Computed values

[SOGGA11-X] barium hafnium sulfide (BaHfS3) (R-3c): calculated minimum direct energy gap = 3.631 eV
[rVV10] AsFO (Pna21) (remark: doubtful: it relaxed to a cell whose proportions differ from the given one's by over 8%): calculated minimum direct energy gap = 3.971 eV